W2B3 [Imm2], -0.5% biaxial strain in the (100) plane; LAK; DOS near E_F (about ±0.2 eV) 0.243 states/eV per atom